With DFT (r2SCAN), we obtain for the (010) surface of TiTa2C3 in Immm a surface energy of 1.8 J/m2.

With DFT (r2SCAN), we obtain for the (301) face of lautite (CuAsS) a surface energy of 0.4 J/m2.

Calculations on the (010) face of Y₈Si₁₁ in Imm2 with DFT (r2SCAN) yield a surface energy of 1.1 J/m2.

Calculations on the (101) face of Tb₂Ir₂Pb in C2/c with DFT (r2SCAN) yield a surface energy of 1.1 J/m2.

Calculations on the (100) surface of V5GeSi2 in I4/mcm with DFT (r2SCAN) yield a surface energy of 2.7 J/m2.

Calculations on the (12̄0) face of Ba₃SrSb₂O₉ in P1̄ with DFT (r2SCAN) yield a surface energy of 1.0 J/m2.

With r2SCAN+rVV10, we obtain for the (0001) face of InSiTe₃ in R3̄ a surface energy of 0.1 J/m2.

Calculations on the (111) face of GaSb₁₅Br₄₈ in Cm with r2SCAN+rVV10 yield a surface energy of 0.2 J/m2.

Calculations on the (111) surface of Rh3Ge4 in Pnma with DFT (r2SCAN) yield a surface energy of 1.3 J/m2.

Calculations on the (0001) face of kappa-phase Zr₉Mo₄B with DFT (r2SCAN) yield a surface energy of 2.3 J/m2.

With DFT (r2SCAN), we obtain for the (2-10) surface of Ba17CdCr12S36 in P1 (remark: may be polar) a surface energy of 0.7 J/m2.

With DFT (r2SCAN), we obtain for the (113) face of ZrTi₂O₆ in P1 a surface energy of 1.2 J/m2.